Cd2Zn4S5Se (space group #160) / PBEsol / volume 21.5 Å^3/atom
cubic Cs2NaAlF6 (space group #225), ε_biax = -1% in the (001) plane / TASK / calculated direct band gap 10.72 eV
GaAl3P2Bi2 (space group R3m), -1.5% biaxial strain in the (0001) plane / r2SCAN / relative change in the (0001) interplanar spacing 0.686 %
2H-YCuO2, ε_biax = -0.5% in the (0001) plane / DD-PBE0 / calculated band gap E_g 4.40 eV; vs experimental value: unstrained YCuO2 (phase not stated): optical gap 3.5 eV
MgAl4As4Se (space group R3m), on the lattice of CdAl4As4Se / r2SCAN / mean nearest-neighbour distance 2.475 Å / avg. NN distance at the Mg site (4 neighbors) 2.579 Å
gallium(III) nitride (space group #194) / PET-OMAD-S (machine-learned potential) / ΔE_f -0.04 eV per atom; vs experimental value: GaN (P63mc): formation enthalpy -37.7 kcal/mol (standard heat of formation extracted from N2 equilibrium pressure curve, equilibrium N2 pressure)
post-perovskite CaPtO3 / PET-MAD-S 1.6 (machine-learned potential) / average lattice thermal conductivity at 300 K 29.49 W/mK / directionally averaged lattice thermal conductivity at 300 K without isotope scattering 30.03 W/mK
Sr3W2O9 (space group #166), cell parameters taken from Ba3W2O9 / DD-RSH-CAM / calculated band gap E_g 5.22 eV
AuIn4AlTe8 (space group #111), cell parameters taken from AgIn4AlTe8 / HISS / calculated direct band gap 1.281 eV
MgCrO2 (space group #123) / BLYP (remark: not the ground state) / net spin moment 0.95 Bohr magnetons per atom
BaMg3La2 (space group #123) / MACE-MPA-0 (machine-learned potential) / G_VRH 18.03 GPa / Young's modulus (Voigt–Reuss–Hill average) 44.97 GPa / C11 44.78 GPa / C12 23.67 GPa / C13 22.71 GPa / C33 39.50 GPa
ordered AgAlTe0.5Se1.5 (space group #5) / PBEsol (remark: doubtful) / static k value 10.1
Li2MgGeTe4 (space group #82), +2% (001) biaxial strain, out-of-plane dimension fixed / GLLB-SC / calculated direct band gap 2.335 eV
GaIn3As4 (space group P2/m) / r2SCAN / density of states N(E) averaged over approximately E_F ± 0.2 eV 0.361 states/eV per atom
Ba3Ti2Se6 (space group #139) / LDA / calculated band gap E_g 0.00 eV
TiNiPd2 (space group #123), 6 GPa / PET-OMat-S (machine-learned potential) (remark: without LO-TO splitting) / highest optical phonon frequency at Γ 238 cm^-1